First-principles data

gas-phase reaction Ta(vinyl)Cl4 → TaCl4 + vinyl by PBE0-D3(BJ) → r(Ta-C), leaving ligand, reactant geometry 2.118 Å, summed Wiberg-Mayer bond order to the departing ligand 0.93, relaxed force constant of the dissociating bond 222 N/m, QTAIM charge of the leaving ligand in the reactant -0.36 e, ΔE_elec for dissociation into unrelaxed fragments 359 kJ mol⁻¹